DFT (r2SCAN) predicts that NiRuRh4 (space group Pmmm, #47) has a cell volume per atom of 13.3 Å^3/atom.